Computed values

- CaPbTe2 (space group P4/mmm), +0.8% biaxial strain in the (001) plane: PBE strain along the (001) plane normal -0.184 %